Crystal	Symmetry	Case	Theory	Remark	Result
HfZrO4	Pc	Ga on Hf's site, an ordered alloy	PBE0	-	metastable (-/2-) double acceptor level above the valence band 5.84 eV
baddeleyite-type hafnium oxide	-	C_O-Si_Hf complex	HSE06	-	metastable (0/-) acceptor level above the valence band 3.34 eV; metastable (0/-) acceptor level below the conduction band 2.35 eV; metastable (-/2-) double acceptor level above the valence band 3.35 eV; metastable (-/2-) double acceptor level below the conduction band 2.33 eV
monoclinic zirconia	-	C_O-Ga_Zr complex	HSE06	the host may rearrange around C_O–Ga_Zr(+5); C_O–Ga_Zr(+5) may not be converged	metastable (5+/4+) transition level above the valence band 3.18 eV; metastable (5+/4+) transition level below the conduction band 2.03 eV